Calculated properties

According to r2SCAN meta-GGA, Sr₃CrN₄ (space group Pmn2₁, no. 31) has a first-neighbor distance r(Cr–N) of 1.71 Å and a first-neighbor distance r(Sr–N) of 2.34 Å.

According to r2SCAN+rVV10, KTl2CuCl5 (space group Ibam) has a formation energy of -1.30 eV/atom.

According to r2SCAN meta-GGA, ZrRhAs (space group Pnma, no. 62) has a formation energy of -1.17 eV/atom.

At the r2SCAN meta-GGA level, CuAu₂ (space group I4/mmm, no. 139) shows an ε″ (interband, 3 eV) of 7.6 and an ε″ (interband, 5 eV) of 4.9.